At the rev-vdW-DF2 level, cyclo[C(CH3)(SiCl2)CHCHCHCH] adsorbed on Si-terminated HfSi(210) (axes b < c < a) shows a closest Si(ads)–Hf(surf) contact of 2.69 angstrom, a nearest-neighbor distance from adsorbate Si to surface Si of 2.80 angstrom, a closest Cl(ads)–Hf(surf) contact of 2.60 angstrom, a closest C(ads)–Hf(surf) contact of 2.45 angstrom, a closest C(ads)–Si(surf) contact of 1.96 angstrom and a longest C-C bond length in the adsorbate of 1.55 angstrom.